Compound	Space group	Theory	Result
Cu7LiO4	No. 12	DFT (PBEsol)	m_e* 2.67 m_0
W2MoO9	Cmmm	PET-MAD-S 1.6 (machine-learned potential)	K_0 167 GPa